InP:Cd (F-43m, N_Cd = 7.3×10²⁰ cm⁻³, 3.7% of In sites), neutral dopants in a periodic supercell, lattice constants fixed at the undoped r2SCAN+rVV10 values, without SOC / r²SCAN (remark: not checked against measurements) / Fermi velocity relative to that of the undoped band, corrected for supercell zone folding: 0.98 / unfolded spectral weight at the Fermi wave vector kF: 92 % / Cd contribution to the band at the Fermi level: 3.4 % / host band weight on the substitution site before doping (at the Fermi surface): 1.0 %
In-substituted 4H-SiC (P63mc, 2.08% of C atoms replaced, dopant density 1.0×10²¹ cm⁻³), uncharged dopants in a regular array, each on a hexagonal site next to 4 silicon atoms, r2SCAN lattice as before doping, 3m symmetry at the dopant, SOC ignored / HSE06 on r2SCAN geometries (remark: not checked against measurements; another form is close in energy, and other methods may prefer it) / band velocity relative to the undoped band's (corrected for the array's band folding, valence band, at the level that one hole per dopant would reach): 0.82 / fraction of spectral weight preserved in the unfolded valence band at the energy that one hole per impurity atom would reach: 78 % / share of the band on In (valence band, at the level that one hole per dopant would reach): 0.7 % / share of the band on the replaced atom before doping (valence band, at the level that one hole per dopant would reach): 1.6 %
InGaZnO4 (R3m) with Sn on 6.25% of the In sites (7.7×10²⁰ cm⁻³), crystal with Ga and Zn in separate layers, periodic array of neutral dopants, at the undoped r2SCAN lattice, no spin-orbit coupling / r²SCAN (remark: not checked against measurements) / Fermi velocity relative to that of the undoped band, corrected for supercell zone folding: 0.99 / unfolded spectral weight at the Fermi wave vector kF: 98 % / Sn contribution to the band at the Fermi level: 2.7 % / host band weight on the substitution site before doping (at the Fermi surface): 1.8 %
InGaZnO4:Mg (R3m) at a doping concentration of 7.7×10²⁰ cm⁻³ (6.25% of Zn replaced), gallium and zinc occupying different crystal layers, neutral dopant superlattice, r2SCAN cell parameters of the undoped host, SOC excluded / LAK on r2SCAN geometries (remark: not checked against measurements) / conduction band velocity normalized to the undoped band's at the level one electron per dopant would reach (corrected for the dopant array's band folding): 0.99 / spectral weight of the unfolded conduction band at the hypothetical EF for n = N_dopant: 100 % / projection of the conduction band onto Mg atoms at the Fermi energy for one electron per dopant atom: 0.1 % / site-projected conduction-band weight (replaced atom, before doping, at the level reached with one electron per dopant): 0.5 %
4H-SiC (P63mc) with Sn on 2.08% of the Si sites (1.0×10²¹ cm⁻³), periodic array of neutral dopants, site beside 4 C (hexagonal), at the undoped r2SCAN lattice, site symmetry 3m, no spin-orbit coupling / r²SCAN (remark: not checked against measurements; another form is close in energy, and other methods may prefer it) / conduction band velocity normalized to the undoped band's at the level one electron per dopant would reach (corrected for the dopant array's band folding): 1 / spectral weight of the unfolded conduction band at the hypothetical EF for n = N_dopant: 98 % / projection of the conduction band onto Sn atoms at the Fermi energy for one electron per dopant atom: 1.3 % / site-projected conduction-band weight (replaced atom, before doping, at the level reached with one electron per dopant): 1.5 %
4H-SiC (P63mc) with Ga on 6.25% of the Si sites (3.0×10²¹ cm⁻³), periodic array of neutral dopants, site beside 4 C (hexagonal), at the undoped r2SCAN lattice, site symmetry 3m, no spin-orbit coupling / TASK on r2SCAN geometries (remark: not checked against measurements; another form is close in energy, and other methods may prefer it; its carriers are neither clearly free nor bound) / band velocity relative to the undoped band's (corrected for the array's band folding, valence band, at the level that one hole per dopant would reach): 0.88 / fraction of spectral weight preserved in the unfolded valence band at the energy that one hole per impurity atom would reach: 59 % / share of the band on Ga (valence band, at the level that one hole per dopant would reach): 13 % / share of the band on the replaced atom before doping (valence band, at the level that one hole per dopant would reach): 1.7 %
As-substituted SnO2 (P42/mnm, Sn-site dopant fraction x = 6.25%, N_As = 1.7×10²¹ cm⁻³), neutral dopants in a periodic supercell, undoped r2SCAN lattice parameters, without SOC / r²SCAN (remark: not checked against measurements; the mass is rough, as the band is strongly mixed) / Fermi velocity relative to that of the undoped band, corrected for supercell zone folding: 0.96
2H-MoSe2 (P63/mmc) with As on 2.08% of the Se sites (6.7×10²⁰ cm⁻³), bulk layered crystal, periodic array of neutral dopants, at the undoped r2SCAN+rVV10 lattice, no spin-orbit coupling / LAK on r2SCAN+rVV10 geometries (remark: not checked against measurements) / Fermi velocity relative to that of the undoped band, corrected for supercell zone folding: 0.96 / unfolded spectral weight at the Fermi wave vector kF: 79 % / As contribution to the band at the Fermi level: 3.7 % / host band weight on the substitution site before doping (at the Fermi surface): 0.5 %
Mo-site-doped 2H-MoSe2 (P63/mmc) with an atomic ratio Ta/(Mo + Ta) of 2% (3.2×10²⁰ cm⁻³), periodically doped bulk layered solid, neutral dopants, cell held at the pristine r2SCAN+rVV10 size and shape, no spin-orbit interaction / TASK on r2SCAN+rVV10 geometries (remark: not checked against measurements) / Fermi velocity relative to that of the undoped band, corrected for supercell zone folding: 0.96 / unfolded spectral weight at the Fermi wave vector kF: 79 % / Ta contribution to the band at the Fermi level: 4.3 % / host band weight on the substitution site before doping (at the Fermi surface): 1.4 %
3C-SiC crystal (F-43m) with 1.8×10²¹ phosphorus atoms per cubic centimeter incorporated on 3.7% of its carbon sites, neutral dopants in a periodic supercell, undoped r2SCAN lattice parameters, without SOC / r²SCAN (remark: not checked against measurements) / Fermi velocity relative to that of the undoped band, corrected for supercell zone folding: 0.99 / unfolded spectral weight at the Fermi wave vector kF: 96 % / P contribution to the band at the Fermi level: 3.7 % / host band weight on the substitution site before doping (at the Fermi surface): 1.1 %
GaAs:Zn (F-43m, [Zn] = 1.4×10²¹ cm⁻³, 6.25% of the Ga sublattice), neutral dopants in a periodic supercell, undoped r2SCAN lattice parameters, without SOC / HSE06 on r2SCAN geometries (remark: not checked against measurements) / Fermi velocity relative to that of the undoped band, corrected for supercell zone folding: 1 / unfolded spectral weight at the Fermi wave vector kF: 91 % / Zn contribution to the band at the Fermi level: 3.5 % / host band weight on the substitution site before doping (at the Fermi surface): 1.8 %
GaAs:Be (F-43m, N_Be = 6.9×10²⁰ cm⁻³, 3.12% of Ga sites), neutral dopants in a periodic supercell, undoped r2SCAN lattice parameters, without SOC / LAK on r2SCAN geometries (remark: not checked against measurements) / Fermi velocity relative to that of the undoped band, corrected for supercell zone folding: 0.99 / unfolded spectral weight at the Fermi wave vector kF: 99 % / Be contribution to the band at the Fermi level: 0.7 % / host band weight on the substitution site before doping (at the Fermi surface): 0.9 %
InP (F-43m) with Mg on 3.7% of the In sites (7.3×10²⁰ cm⁻³), periodic array of neutral dopants, at the undoped r2SCAN+rVV10 lattice, no spin-orbit coupling / LAK on r2SCAN geometries (remark: not checked against measurements) / Fermi velocity relative to that of the undoped band, corrected for supercell zone folding: 0.96 / unfolded spectral weight at the Fermi wave vector kF: 98 % / Mg contribution to the band at the Fermi level: 0.4 % / host band weight on the substitution site before doping (at the Fermi surface): 1.0 %
GaN (space group P63mc) with 1.39% Te occupancy of the N sites (6.1×10²⁰ Te atoms per cm³), neutral dopants in a periodic supercell, undoped r2SCAN lattice parameters, without SOC / LAK on r2SCAN geometries (remark: not checked against measurements) / Fermi velocity relative to that of the undoped band, corrected for supercell zone folding: 0.99 / unfolded spectral weight at the Fermi wave vector kF: 94 % / Te contribution to the band at the Fermi level: 0.5 % / host band weight on the substitution site before doping (at the Fermi surface): 0.9 %
3C-SiC crystal (F-43m) with 1.5×10²¹ germanium atoms per cubic centimeter incorporated on 3.12% of its silicon sites, neutral dopants in a periodic supercell, undoped r2SCAN lattice parameters, without SOC / TASK on r2SCAN geometries (remark: not checked against measurements) / conduction band velocity normalized to the undoped band's at the level one electron per dopant would reach (corrected for the dopant array's band folding): 0.99 / spectral weight of the unfolded conduction band at the hypothetical EF for n = N_dopant: 99 % / projection of the conduction band onto Ge atoms at the Fermi energy for one electron per dopant atom: 2.4 % / site-projected conduction-band weight (replaced atom, before doping, at the level reached with one electron per dopant): 2.3 %
heavily doped InGaZnO4 (R3m) in which 1.4×10²¹ fluorine atoms per cm³ replace 2.78% of the oxygen atoms, crystal with Ga and Zn in separate layers, periodic array of neutral dopants, site beside 1 Ga and 3 Zn, at the undoped r2SCAN lattice, site symmetry m, no spin-orbit coupling / r²SCAN (remark: not checked against measurements; another form is close in energy, and other methods may prefer it) / Fermi velocity relative to that of the undoped band, corrected for supercell zone folding: 1 / unfolded spectral weight at the Fermi wave vector kF: 98 % / F contribution to the band at the Fermi level: 0.6 % / host band weight on the substitution site before doping (at the Fermi surface): 1.2 %
diamond (Fd-3m) with N on 0.781% of the C sites (1.4×10²¹ cm⁻³), periodic array of neutral dopants, at the undoped r2SCAN lattice, site symmetry 3m, no spin-orbit coupling / LAK on r2SCAN geometries (remark: not checked against measurements) / conduction band velocity normalized to the undoped band's at the level one electron per dopant would reach (corrected for the dopant array's band folding): 0.99 / spectral weight of the unfolded conduction band at the hypothetical EF for n = N_dopant: 79 % / projection of the conduction band onto N atoms at the Fermi energy for one electron per dopant atom: 3.0 % / site-projected conduction-band weight (replaced atom, before doping, at the level reached with one electron per dopant): 0.8 %
SiGe:Ga (F-43m, [Ga] = 1.5×10²¹ cm⁻³, 6.25% of the Si sublattice), atomically ordered alloy, neutral dopants on a regular lattice, r2SCAN cell of the dopant-free crystal, SOC off / HSE06 on r2SCAN geometries (remark: not checked against measurements) / Fermi velocity relative to that of the undoped band, corrected for supercell zone folding: 1.02 / unfolded spectral weight at the Fermi wave vector kF: 83 % / Ga contribution to the band at the Fermi level: 7.4 % / host band weight on the substitution site before doping (at the Fermi surface): 2.5 %
heavily beryllium-doped GaN (P63mc, 6.25% of the gallium replaced, 2.7×10²¹ dopant atoms/cm³), neutral dopants in a periodic supercell, undoped r2SCAN lattice parameters, without SOC / HSE06 on r2SCAN geometries (remark: not checked against measurements) / Fermi velocity relative to that of the undoped band, corrected for supercell zone folding: 1.05 / unfolded spectral weight at the Fermi wave vector kF: 76 % / Be contribution to the band at the Fermi level: 1.5 % / host band weight on the substitution site before doping (at the Fermi surface): 1.5 %
ZnO (P63mc) with Sc on 6.25% of the Zn sites (2.6×10²¹ cm⁻³), periodic array of neutral dopants, at the undoped r2SCAN lattice, no spin-orbit coupling / TASK on r2SCAN geometries (remark: not checked against measurements) / Fermi velocity relative to that of the undoped band, corrected for supercell zone folding: 0.99 / unfolded spectral weight at the Fermi wave vector kF: 96 % / Sc contribution to the band at the Fermi level: 2.3 % / host band weight on the substitution site before doping (at the Fermi surface): 2.7 %
InAs (F-43m) with C on 6.25% of the As sites (1.1×10²¹ cm⁻³), periodic array of neutral dopants, at the undoped r2SCAN+rVV10 lattice, no spin-orbit coupling / TASK on r2SCAN geometries (remark: not checked against measurements) / Fermi velocity relative to that of the undoped band, corrected for supercell zone folding: 0.95 / unfolded spectral weight at the Fermi wave vector kF: 96 % / C contribution to the band at the Fermi level: 3.5 % / host band weight on the substitution site before doping (at the Fermi surface): 4.6 %
2H-MoTe2 (P63/mmc) with P on 6.25% of the Te sites (1.6×10²¹ cm⁻³), bulk layered crystal, periodic array of neutral dopants, at the undoped r2SCAN+rVV10 lattice, no spin-orbit coupling / TASK on r2SCAN+rVV10 geometries (remark: not checked against measurements; its carriers are neither clearly free nor bound) / band velocity relative to the undoped band's (corrected for the array's band folding, valence band, at the level that one hole per dopant would reach): 1.02 / fraction of spectral weight preserved in the unfolded valence band at the energy that one hole per impurity atom would reach: 74 % / share of the band on P (valence band, at the level that one hole per dopant would reach): 3.1 % / share of the band on the replaced atom before doping (valence band, at the level that one hole per dopant would reach): 1.1 %
crystalline germanium (Fd-3m) doped to 1.4×10²¹ cm⁻³ with substitutional arsenic (3.12 atomic percent), periodic dopants in charge state q = 0, undoped lattice parameters from r2SCAN, w/o SOC, CB edge taken as Ec(L) / HSE06 on r2SCAN geometries (remark: not checked against measurements) / Fermi velocity relative to that of the undoped band, corrected for supercell zone folding: 1 / unfolded spectral weight at the Fermi wave vector kF: 86 % / As contribution to the band at the Fermi level: 7.5 % / host band weight on the substitution site before doping (at the Fermi surface): 3.1 %
heavily doped InGaZnO4 (R3m) in which 3.1×10²¹ yttrium atoms per cm³ replace 25% of the zinc atoms, gallium and zinc occupying different crystal layers, neutral dopant superlattice, r2SCAN cell parameters of the undoped host, SOC excluded / r²SCAN (remark: not checked against measurements) / Fermi velocity relative to that of the undoped band, corrected for supercell zone folding: 1 / unfolded spectral weight at the Fermi wave vector kF: 93 % / Y contribution to the band at the Fermi level: 2.6 % / host band weight on the substitution site before doping (at the Fermi surface): 1.9 %
thallium-doped germanium (Fd-3m) with a substitutional dopant concentration of 6.8×10²⁰ cm⁻³ (1.56 at.%), periodic array of neutral dopants, at the undoped r2SCAN lattice, no spin-orbit coupling, conduction band edge taken at L / LAK on r2SCAN geometries (remark: not checked against measurements) / Fermi velocity relative to that of the undoped band, corrected for supercell zone folding: 0.99 / unfolded spectral weight at the Fermi wave vector kF: 78 % / Tl contribution to the band at the Fermi level: 6.6 % / host band weight on the substitution site before doping (at the Fermi surface): 1.6 %
GaAs:Bi (F-43m, N_Bi = 6.9×10²⁰ cm⁻³, 3.12% of As sites), neutral dopants in a periodic supercell, undoped r2SCAN lattice parameters, without SOC / r²SCAN (remark: not checked against measurements) / conduction band velocity normalized to the undoped band's at the level one electron per dopant would reach (corrected for the dopant array's band folding): 1.01 / spectral weight of the unfolded conduction band at the hypothetical EF for n = N_dopant: 97 % / projection of the conduction band onto Bi atoms at the Fermi energy for one electron per dopant atom: 0.8 % / site-projected conduction-band weight (replaced atom, before doping, at the level reached with one electron per dopant): 1.2 %
diamond-structure Ge (Fd-3m) in which B replaces 1.56% of the atoms (N_B = 6.8×10²⁰ cm⁻³), periodic dopants in charge state q = 0, undoped lattice parameters from r2SCAN, w/o SOC, CB edge taken as Ec(L) / HSE06 on r2SCAN geometries (remark: not checked against measurements) / Fermi velocity relative to that of the undoped band, corrected for supercell zone folding: 1 / unfolded spectral weight at the Fermi wave vector kF: 99 % / B contribution to the band at the Fermi level: 1.1 % / host band weight on the substitution site before doping (at the Fermi surface): 1.6 %
GaAs (F-43m) with Mg on 6.25% of the Ga sites (1.4×10²¹ cm⁻³), periodic array of neutral dopants, at the undoped r2SCAN lattice, no spin-orbit coupling / HSE06 on r2SCAN geometries (remark: not checked against measurements) / Fermi velocity relative to that of the undoped band, corrected for supercell zone folding: 0.94 / unfolded spectral weight at the Fermi wave vector kF: 89 % / Mg contribution to the band at the Fermi level: 1.1 % / host band weight on the substitution site before doping (at the Fermi surface): 1.8 %
diamond-structure Ge (Fd-3m) in which B replaces 0.781% of the atoms (N_B = 3.4×10²⁰ cm⁻³), periodic dopants in charge state q = 0, undoped lattice parameters from r2SCAN, w/o SOC, CB edge taken as Ec(L) / TASK on r2SCAN geometries (remark: not checked against measurements) / Fermi velocity relative to that of the undoped band, corrected for supercell zone folding: 0.99 / unfolded spectral weight at the Fermi wave vector kF: 99 % / B contribution to the band at the Fermi level: 0.7 % / host band weight on the substitution site before doping (at the Fermi surface): 0.8 %
diamond-structure Ge (Fd-3m) in which Sb replaces 1.85% of the atoms (N_Sb = 8.1×10²⁰ cm⁻³), periodic dopants in charge state q = 0, undoped lattice parameters from r2SCAN, w/o SOC, CB edge taken as Ec(L) / TASK on r2SCAN geometries (remark: not checked against measurements) / Fermi velocity relative to that of the undoped band, corrected for supercell zone folding: 1 / unfolded spectral weight at the Fermi wave vector kF: 98 % / Sb contribution to the band at the Fermi level: 4.6 % / host band weight on the substitution site before doping (at the Fermi surface): 1.9 %
P-4m2 phase of Si3Ge with antimony substituted for 2.08% of its silicon atoms (7.5×10²⁰ dopants per cm³), ordered alloy, periodic array of neutral dopants, site beside 2 Si and 2 Ge, at the undoped r2SCAN lattice, site symmetry mm2, no spin-orbit coupling / TASK on r2SCAN geometries (remark: not checked against measurements; another form is close in energy, and other methods may prefer it) / Fermi velocity relative to that of the undoped band, corrected for supercell zone folding: 1 / unfolded spectral weight at the Fermi wave vector kF: 97 % / Sb contribution to the band at the Fermi level: 5.0 % / host band weight on the substitution site before doping (at the Fermi surface): 1.5 %
2H polytype of MoSe2 (P63/mmc) with rhenium replacing 12.5% of the molybdenum (2.0×10²¹ dopant atoms per cm³), periodically doped bulk layered solid, neutral dopants, cell held at the pristine r2SCAN+rVV10 size and shape, no spin-orbit interaction / r2SCAN on r2SCAN+rVV10 geometries (remark: not checked against measurements) / Fermi velocity relative to that of the undoped band, corrected for supercell zone folding: 1.18 / unfolded spectral weight at the Fermi wave vector kF: 90 % / Re contribution to the band at the Fermi level: 20 % / host band weight on the substitution site before doping (at the Fermi surface): 10 %